Computed values

[r2SCAN] AlAs6Ga3In2 (Pmm2, no. 25): lattice constant a = 4.105 Å, cell length b = 12.34 Å, c-axis length = 5.826 Å, volumetric mass density = 5.152 g cm⁻³, mean distance to the closest neighbouring atom = 2.488 Å
[HSE06+D3] Br2GeI (C2/m, no. 12), at 8 GPa: lattice constant a = 6.326 Å, cell length b = 10.60 Å, c-axis length = 6.868 Å, volumetric mass density = 5.504 g cm⁻³, mean distance to the closest neighbouring atom = 2.312 Å, shortest I–X distance (X in the first shell) = 2.449 Å
[HSE06] Ca4CdSe6Sr (C2/m, no. 12): lattice constant a = 7.274 Å, cell length b = 12.71 Å, c-axis length = 7.270 Å, volumetric mass density = 4.359 g cm⁻³, mean distance to the closest neighbouring atom = 2.919 Å, cell angle beta (conventional cell) = 109.0 deg
[r2SCAN] Al8HfSc3 (P3m1, no. 156): lattice constant a = 5.294 Å, c-axis length = 8.755 Å, volumetric mass density = 4.135 g cm⁻³, mean distance to the closest neighbouring atom = 2.772 Å
[r2SCAN] OTa (R-3m, no. 166), at 4 GPa: lattice constant a = 2.791 Å, c-axis length = 9.636 Å, volumetric mass density = 15.10 g cm⁻³, mean distance to the closest neighbouring atom = 2.275 Å, shortest Ta–X distance (X in the first shell) = 2.275 Å, longest Ta–X distance (X = first-shell neighbor) = 2.275 Å
[r2SCAN] GeO8Si2Ti (Immm, no. 71), +0.8% biaxial strain in the (001) plane: lattice constant a = 5.627 Å, cell length b = 6.168 Å, c-axis length = 6.184 Å, volumetric mass density = 4.714 g cm⁻³, mean distance to the closest neighbouring atom = 1.822 Å, shortest Ge–X distance (X in the first shell) = 1.877 Å
[r2SCAN] AcCsSe2 (P6_3/mmc, no. 194), +1.6% biaxial strain in the (11-20) plane: lattice constant a = 4.665 Å, c-axis length = 17.11 Å, volumetric mass density = 5.405 g cm⁻³, mean distance to the closest neighbouring atom = 3.293 Å, shortest Cs–X distance (X in the first shell) = 3.729 Å, longest Cs–X distance (X = first-shell neighbor) = 3.748 Å
[r2SCAN] Ga3PSb2 (P3m1, no. 156): lattice constant a = 4.183 Å, c-axis length = 10.26 Å, volumetric mass density = 5.168 g cm⁻³, mean distance to the closest neighbouring atom = 2.504 Å, shortest Ga–X distance (X in the first shell) = 2.361 Å, longest Ga–X distance (X = first-shell neighbor) = 2.657 Å
[r2SCAN] Ru3CuAl4 (P4/mmm): lattice constant a = 4.192 Å, c-axis length = 5.994 Å, volumetric mass density = 7.482 g cm⁻³, mean distance to the closest neighbouring atom = 2.562 Å
[r2SCAN] BaMgAsBr (P4/nmm), -2% biaxial strain in the (110) plane: lattice constant a = 4.748 Å, c-axis length = 10.17 Å, volumetric mass density = 4.585 g cm⁻³, mean distance to the closest neighbouring atom = 2.946 Å, shortest Br–X distance (X in the first shell) = 3.167 Å, longest Br–X distance (X = first-shell neighbor) = 3.410 Å
[PBEsol] ordered Ac2Se1.5S0.5Te (Cm, no. 8), +0.5% uniaxial strain along [010]: lattice constant a = 17.97 Å, cell length b = 4.991 Å, c-axis length = 8.600 Å, volumetric mass density = 7.023 g cm⁻³, mean distance to the closest neighbouring atom = 3.069 Å, shortest S–X distance (X in the first shell) = 2.934 Å
[r2SCAN] NTa (I4_1md, no. 109), +1.6% biaxial strain in the (001) plane: lattice constant a = 2.952 Å, c-axis length = 10.18 Å, volumetric mass density = 14.59 g cm⁻³, mean distance to the closest neighbouring atom = 2.246 Å, shortest Ta–X distance (X in the first shell) = 2.246 Å, longest Ta–X distance (X = first-shell neighbor) = 2.264 Å [measured: unstrained NTa (phase not stated): density = 13.7 g/cm³ (bulk)]